DFT results

| Crystal | Case | Functional | Result |
|---|---|---|---|
| gaseous MoO2Cl(NH2)⁺ | doublet, cation of: amidochlorodioxomolybdenum | ωB97X-D3(BJ) | Hirshfeld charge of the molybdenum atom 1.03 e; q<sub>Hirshfeld</sub> per O atom -0.22 e; Hirshfeld charge of the chlorine atom -0.03 e; net Hirshfeld charge on the amido (NH2) group 0.43 e; Hirshfeld N<sub>α</sub> − N<sub>β</sub> for the Mo atom -0.02; Hirshfeld spin on each O 0.03 |
| gaseous MoO2Br2 | name: dibromodioxomolybdenum | ωB97X-D3(BJ) | Hirshfeld charge of the molybdenum atom 0.83 e; q<sub>Hirshfeld</sub> per O atom -0.29 e; q<sub>Hirshfeld</sub> per Br atom -0.12 e |